Computed values

SevenNet-l3i5 (machine-learned potential) predicts that TaIr2 (Fd-3m) (on the lattice of TaCo2) has a compression modulus of 617 GPa.

LDA gives InAl2NP2 (P3m1) a density of states within about 0.4 eV of the Fermi energy of 0.076 states/eV per atom.

PET-OMat-S (machine-learned potential) gives Ru4Ni (Immm) a compression modulus of 270 GPa.

SOGGA gives MnGa2Al6 (P-62m) (67% unlike-species pairs, P-62m ordering) (remark: not the ground state; doubtful) a density of states within about 0.4 eV of the Fermi energy of 0.446 states/eV per atom and a total energy minus that of the P-62m configuration in which 0% of pairs are unlike of 82.30 meV atom⁻¹.